Calculated properties

MgO, Na-Li pair (Na<sub>Mg</sub>–Li<sub>Mg</sub>), charge -1, spin 1/2, about Cs symmetry, nucleus: O with 4 Mg at 2.00 to 2.05 Å, 1 Li at 2.11 Å and 1 Na at 2.20 Å, 3.27 Å from the atom with the most spin | DD-PBE0 on HSE06 geometries (remark: HSE06, which gave the structure, may spread the hole too far) | ¹⁷O Fermi contact term: -3.41 MHz | anisotropic part b of the ¹⁷O hyperfine interaction (A∥ = a<sub>iso</sub> + 2b): -4.53 MHz | ¹⁷O quadrupolar coupling constant C<sub>Q</sub>: 0.91 MHz | spin density integrated over the atom's Voronoi cell: 0.025 electrons
alpha-quartz GeO<sub>2</sub>, H-Hf pair (H<sub>i</sub>–Hf<sub>Ge</sub>), charge 0, spin 1/2, about C1 symmetry, nucleus: O with 2 Ge at 1.73 to 1.76 Å, 1.76 Å from the atom with the most spin | HSE06 (remark: this charge is never the stable one) | ¹⁷O Fermi contact term: -31.4 MHz | anisotropic part b of the ¹⁷O hyperfine interaction (A∥ = a<sub>iso</sub> + 2b): -9.12 MHz | ¹⁷O quadrupolar coupling constant C<sub>Q</sub>: -7.50 MHz | EFG asymmetry (V<sub>xx</sub> − V<sub>yy</sub>)/V<sub>zz</sub>: 0.58 | spin density integrated over the atom's Voronoi cell: 0.052 electrons | PAW-sphere s spin population of the atom: 0.004 electrons